Task: estimate the GGA-PBEsol result for B20 CoSi (P213, no. 198) (+2.4% (111) biaxial strain).
Answer: E(ε) − E(0) 16.26 meV per atom and mean in-plane stress (negative in compression) 10.08 GPa

Task: estimate the PBE+rVV10L result for Zn2BiBr (R3m).
Answer: heat of formation -0.14 eV atom⁻¹